Calculated properties

## LaYCu2O2Te2 (space group No. 99), I incorporated on the Te sublattice (site 1 of 2), 1 of 8 replaced
DFT-PBEsol results
computed widest band gap in the vicinity of the Fermi level: 0.818 eV
computed E_LUMO − E_HOMO: 0.000 eV

## Pb2CdSe2Te (space group No. 164), neutral Te antisite on the Pb site, 24 atoms/cell
DFT-HSE06 results
computed widest band gap in the vicinity of the Fermi level: 0.865 eV
computed E_LUMO − E_HOMO: 0.865 eV

## ScO2 (space group No. 12)
DD-r²SCANH results
computed widest band gap in the vicinity of the Fermi level: 6.150 eV
computed E_LUMO − E_HOMO: 6.150 eV

## LuScTa2O8 (space group P2)
r²SCAN0 results
computed widest band gap in the vicinity of the Fermi level: 6.907 eV
computed E_LUMO − E_HOMO: 6.907 eV